Task: estimate the ωB97M-V//ωB97X-D3(BJ) result for the gas-phase ion-pair formation e⁻ + Nb(NtBu)Cl3 → NbCl3⁻ + NtBu⁺ (rearranged) + e⁻ (remark: not checked against measurements; the double hybrid and the other functionals disagree).
Answer: thermochemical threshold energy at 0 K 9.29 eV